Computed values

With PBEsol at r2SCAN's lattice, we obtain for the Ti_Hf–N_O complex in monoclinic HfO2 [P2_1/c, monoclinic] (charge +3, at a 3-fold site of O, C1 symmetry) (remark: the structure may be metastable in r2SCAN) an interatomic distance d_N–O from the defect N, averaged over 2 adjacent O atoms of 1.438 Å.
Calculations on the N_O–Ga_Zr complex in monoclinic ZrO2 (charge +2, at a 3-fold site of O, C1 symmetry) with RPBE at r2SCAN's lattice yield an interatomic distance d_N–O from the defect N, averaged over 2 adjacent O atoms of 1.442 Å.